reaction Si2H6* → 2 SiH3* on Ir(111) precovered with 2.5 Me-amd per nm², 1.61 nm² cell, Me-amd: N,N'-dimethylacetamidinate | harmonic transition-state theory on r²SCAN+rVV10//rev-vdW-DF2 (remark: the same calculation in rev-vdW-DF2 missed its lab check on clean surfaces' barriers; a bond is so stretched that an adsorbate may be little more than its pieces; the path may rise further; only an estimate, as no saddle converged) | log₁₀(k_−1/s⁻¹), reverse step, per site with θ = 1 for each reacting adsorbate, T = 300 °C -27.8